| Formula | Symmetry | System | Theory | Result |
|---|---|---|---|---|
| TaNb2N3 | P-3m1, #164 | - | DFT-PBEsol | mean atomic volume 10.5 Å³/atom |
| PbSnI6 | R3, #146 | under uniaxial strain of -2.4% in the [11-20] direction | DFT (LDA) | calculated E_gap 0.58 eV |
| Sc2Cr5B2C2 | Pbam, #55 | - | DFT-PBE | cell length a 8.421 Å; unit-cell parameter b 9.069 Å; lattice parameter c 2.958 Å |
| Rb3FeSi2O7 | C2/c, #15 | - | PBE+U | formation energy -2.58 eV atom⁻¹ |
| YSc2N3 | I4/mmm, #139 | -2.25% biaxial strain in (110), no Poisson relaxation | DFT-PBEsol | average nearest-neighbor distance ⟨dNN⟩ 2.170 Å; d_min(N–first shell) 2.124 Å; longest N bond length in the first coordination shell 2.319 Å |
| ZrMoS4 | P-6m2, #187 | - | PBE+D3(BJ) | mean atomic volume 19.3 Å³/atom |
| Ga3Sb2As | P3m1, #156 | - | DFT-PBEsol | mean atomic volume 26.7 Å³/atom |
| Ta5MoN6 | P-6m2, #187 | - | PET-OMat-S (machine-learned potential) | C44 174.1 GPa; Hill-averaged Poisson ratio 0.251; longitudinal acoustic velocity (polycrystalline average) 6.668 km s⁻¹; shear sound speed (polycrystalline) 3.844 km s⁻¹; Debye characteristic temperature from elastic data 574.4 K |